Computed values

Q: What does DFT-HSE06 give for a (11-20)-oriented Co2Sn3Te3 surface in R-3 (2 Sn termination above 2 Te, from the bulk band edges)?
A: The valence band maximum below the vacuum level is 4.92 eV.

Q: What does DFT-HSE06 give for the (2 0 1) face of SrTa2O6 (strontium metatantalate) in Pnma (2 O termination above SrO2, from the bulk band edges)?
A: The valence band maximum below the vacuum level is 7.21 eV.

Task: estimate the DFT-r2SCAN result for the (1 1 0) face of K2HfF6 (potassium fluorohafnate) in Fm-3m (2 F termination above K2HfF2, from the bulk band edges).
Answer: valence band maximum below the vacuum level 9.35 eV

Q: What does DFT-HSE06 give for the (100) surface of TmPO4 in I41/amd (ending in O over TmPO2, from the bulk band edges) (remark: 4f levels left out)?
A: The valence band maximum below the vacuum level is 8.95 eV.

Q: What does DFT-r2SCAN give for a (11-20)-oriented Mg3MoO6 surface in R3 (2 O termination above O, from the bulk band edges)?
A: The valence band maximum below the vacuum level is 7.57 eV.

Q: What does DFT-r2SCAN give for a (1 0 1)-oriented AgHg2GaS4 surface in I-42m (half a plane of Ag termination above S, from the bulk band edges)?
A: The valence band maximum below the vacuum level is 5.92 eV.

Q: What does r2SCAN+rVV10 give for the (1 0 0) face of BS2 (boron disulfide) in P21/c (S termination above 2 S, from the bulk band edges)?
A: The valence band maximum below the vacuum level is 6.04 eV.

Q: What does DFT-HSE06 give for a (1 1 0)-oriented CsP7 surface in Pbcm (P termination above 3 P (out of 7 P), half a plane of P, 2 P, 2 P, half a plane of P, 4 P (out of 7 P) and 2 Cs, from the bulk band edges)?
A: The valence band maximum below the vacuum level is 6.02 eV.

Task: estimate the DFT-r2SCAN result for a (2 1 0)-oriented zinc blende magnesium sulphide surface (half a plane of Mg termination above S, from the bulk band edges).
Answer: valence band maximum below the vacuum level 6.71 eV

Q: What does DFT-HSE06 give for the (01-12) face of B6P (boron subphosphide) in R-3m (B termination above 2 B, from the bulk band edges)?
A: The valence band maximum below the vacuum level is 6.44 eV.

Q: What does DFT-HSE06 give for the (001) surface of AgVOF4 in P21/c (ending in F over F, from the bulk band edges)?
A: The valence band maximum below the vacuum level is 9.26 eV.

Task: estimate the DFT-r2SCAN result for a (0 0 1)-oriented orthorhombic barium disilicide surface in Pnma (Ba termination above 2 Si, from the bulk band edges).
Answer: valence band maximum below the vacuum level 3.06 eV

Experiment gives SnS (Pnma) an ionisation energy of 4.71 eV (single crystal, 300 K, XPS).
Q: What does r2SCAN+rVV10 give for the (1 5 0) face of SnS (tin(II) sulfide) in Cmc21 (Sn termination above S and Sn, from the bulk band edges)?
A: The valence band maximum below the vacuum level is 4.56 eV.

Task: estimate the DFT-HSE06 result for the (010) surface of HgCd2Te3 in Cc (ending in HgCdTe2 over Cd2Te2, from the bulk band edges).
Answer: valence band maximum below the vacuum level 5.62 eV

In the lab, In2O3 (Ia-3) shows an ionisation energy of 8.15 eV.
Task: estimate the DFT-r2SCAN result for the (110) surface of bixbyite In2O3 in Ia-3 (ending in InO2 over In2O2, from the bulk band edges).
Answer: valence band maximum below the vacuum level 6.35 eV

Q: What does DFT-r2SCAN give for the (001) surface of Cs2H2SiP4O14 in P-1 (ending in O over Cs, from the bulk band edges)?
A: The valence band maximum below the vacuum level is 6.84 eV.

Q: What does DFT-HSE06 give for a (1 1 -1)-oriented Cu2Ga2Te3Se surface in C2 (CuGaTeSe termination above CuTe, from the bulk band edges)?
A: The valence band maximum below the vacuum level is 5.21 eV.

Task: estimate the DFT-r2SCAN result for the (102) surface of GdZnAsO in P4/nmm (ending in ZnO over As, from the bulk band edges).
Answer: valence band maximum below the vacuum level 4.16 eV

Q: What does DFT-HSE06 give for a (0 1 0)-oriented Sc2V4O9 surface in P2/c (3 O termination above 4 O, from the bulk band edges)?
A: The valence band maximum below the vacuum level is 6.14 eV.

Q: What does DFT-HSE06 give for the (1 0 1) face of AgInTe2 (silver indium telluride) in I-42d (Ag termination above Te and Ag, from the bulk band edges)?
A: The valence band maximum below the vacuum level is 5.39 eV.

Q: What does DFT-r2SCAN give for a (1 1 0)-oriented CdZnO2 surface in Pna21 (CdO termination above CdO, from the bulk band edges)?
A: The valence band maximum below the vacuum level is 5.57 eV.

Q: What does r2SCAN+U give for the (010) surface of BaCrP2O7 in P-1 (ending in 2 O over Cr, from the bulk band edges)?
A: The valence band maximum below the vacuum level is 4.85 eV.

Task: estimate the DFT-HSE06 result for a (1 1 -1)-oriented Cu2Ga2TeSe3 surface in C2 (Cu termination above GaSe2, from the bulk band edges).
Answer: valence band maximum below the vacuum level 5.48 eV

Q: What does DFT-HSE06 give for the (10-10) face of K3As (potassium arsenide) in P63/mmc (half a plane of K termination above K2As, from the bulk band edges)?
A: The valence band maximum below the vacuum level is 2.30 eV.

Task: estimate the DFT-r2SCAN result for the (2 1 0) face of MgB4O7 (magnesium tetraborate) in Cmcm (BO (out of B3O6) termination above BO, B2O5 (out of B3O6) and Mg, from the bulk band edges).
Answer: valence band maximum below the vacuum level 7.13 eV

Task: estimate the DFT-HSE06 result for the (10-14) surface of CaSn(BO3)2 in R-3 (ending in O over O and B, from the bulk band edges).
Answer: valence band maximum below the vacuum level 8.28 eV

Task: estimate the DFT-r2SCAN result for a (0001)-oriented KCdZn2(BO3)2F surface in P-31c (Zn termination above BO3, from the bulk band edges).
Answer: valence band maximum below the vacuum level 6.22 eV

Q: What does DFT-HSE06 give for a (11-20)-oriented Zn3GaAlSe6 surface in R3 (GaAlSe3 termination above Zn2Se3, from the bulk band edges)?
A: The valence band maximum below the vacuum level is 6.76 eV.

Task: estimate the DFT-HSE06 result for a (0 0 1)-oriented CuMnCrO4 surface in Imma (Cu termination above 2 O, from the bulk band edges).
Answer: valence band maximum below the vacuum level 5.23 eV

Task: estimate the DFT-HSE06 result for a (1 1 -2)-oriented Ag2CdSnSeS3 surface in Cm (Ag termination above S, from the bulk band edges).
Answer: valence band maximum below the vacuum level 6.16 eV

Task: estimate the DFT-r2SCAN result for a (0 0 1)-oriented BaAu2GeS4 surface in C2221 (half a plane of Ba termination above S, from the bulk band edges).
Answer: valence band maximum below the vacuum level 3.85 eV

Q: What does DFT-r2SCAN give for a (1 0 2)-oriented Ag2AlBS4 surface in I-4 (S termination above Ag2AlBS, from the bulk band edges)?
A: The valence band maximum below the vacuum level is 6.09 eV.